Computed values

Cr2 N4 Ta1 Ti1 (Pmm2, #25), at 4.5 GPa by HSE06 (remark: doubtful) => calculated band-gap energy 0.00 eV